1. hexagonal CrMoPt<sub>6</sub> (space group P-6m2): r2SCAN meta-GGA (remark: doubtful: two programs disagree under PBEsol) magnetization M 0.41 μ_B/atom
2. orthorhombic GeMgSe<sub>2</sub> (space group Cmc2<sub>1</sub>): r2SCAN meta-GGA (remark: doubtful: it relaxed to a cell whose proportions differ from the given one's by over 8%) volume 25.4 Å³ per atom